DFT results

Zn3Pb2Se3Te2 (space group R3m)
functional: vdW-DF3-opt2
mean electron effective mass: 0.56 electron masses

AuAlSnS4 (space group I-4)
functional: HISS
mean electron effective mass: 0.25 electron masses